Calculated properties

At the TASK level, interstitial O near the interface of Al2O3 on 4H-SiC(0001) (0.4 Å into the amorphous Al2O3 from interface 2, the C face, (000-1), of 4H-SiC against Al2O3, bonded to 1 Al + 1 C at charge +1, bonded to 1 Al + 1 C at charge 0) (remark: one site in one model; shallow levels aren't counted) shows a q (stable for all E_F in the 4H-SiC gap) of 0.00 e.
According to HSE06, C on Si's site near the interface of SiO2 on 4H-SiC(11-20) (6.8 Å into the 4H-SiC from interface 1) (remark: one site in one model; shallow levels aren't counted) has a q (stable for all E_F in the 4H-SiC gap) of 0.00 e.